MgAuInSe3 in P1 by r²SCAN+rVV10 -> density 5.97 g/cm³, cohesive energy 3.43 eV/atom